GGA-PBEsol run on Al₆HfSc₃Zn₂ (R3m) finished: energy of formation = -0.46 eV/atom
OFR2 run on MnN (manganese mononitride) (I4/m), (110) surface, 15.8 Å film finished: computed band gap = 0.00 eV
AM05 run on Ni5Ge3 (P63/mcm), neutral Ni vacancy (8-fold site), 32-atom cell, Ni-rich (remark: doubtful: it includes the strain energy of another functional's geometry) finished: defect formation energy = 0.66 eV
GGA-PBEsol run on Cs₃F₆Ir (C2/m), neutral Cs vacancy (V_Cs) (9-fold site), 30-atom cell finished: net spin moment of the cell = 1 μB
PBEsol+D3(BJ) run on AlGa₄Sb₅ (I4̄) finished: computed widest gap near the Fermi level = 0.236 eV, computed gap between filled and empty levels = 0.236 eV; vs expt.: Al0.2Ga0.8Sb (alloy, F-43m): band gap = 0.94 eV (300 K, cast ingot, p-type 8.6e17 to 2.8e18 cm-3, optical)
r2SCAN+rVV10 run on Ag₂Ba₂Se₃ (P1̄), Ni at the Ag position (Ni_Ag) (site 2 of 2), 1 in 8 (remark: doubtful: it includes the strain energy of another functional's geometry) finished: substitution energy = 0.92 eV
HSE03 run on Sn4Ge11Si (P3m1) finished: density of states within about 0.4 eV of the Fermi level = 0.101 states/eV per atom
r²SCAN run on Mo₂Si₅Ti₄ (C2/c), As at the Si position (As_Si) (next to 4 Mo, 2 Si and 4 Ti), 1 in 20 finished: density of states within about 0.4 eV of the Fermi level = 0.465 states/eV per atom